According to r2SCAN with independent particles and HSE06's gap, Ta₃Ca₄KS₁₂ (space group I4̄2d, tetragonal) has an IPA optical dielectric constant of 4.88, an Abbe number V_d of 11.0, a difference in optical absorption threshold between polarizations of 0.07 eV and an absorption coefficient at 589 nm of 0.00 per μm.
According to DFT-r2SCAN, ZrAl3-type TlPd₃ (space group I4/mmm, tetragonal) has a theoretical band gap of 0.00 eV.
According to DFT-r2SCAN, IrScSi (space group Pnma, orthorhombic) has a signed spin polarisation of the current (majority +, minority −) of 0.0 %, a lowest intraband plasma frequency over all polarization directions of 1.50 eV, a highest Drude plasma frequency along any direction of 2.10 eV, a resistivity × mean free path (ρλ) of 41.3 10⁻¹⁶ Ω m², a resistivity times electron mean free path along the axis where the product is smallest of 35.0 10⁻¹⁶ Ω m² and a ρλ along the worst axis of 63.0 10⁻¹⁶ Ω m².
According to DFT-r2SCAN, Hg₃Li₂K (space group P6/mmm, hexagonal) has a volume of 24.9 Å³ per atom.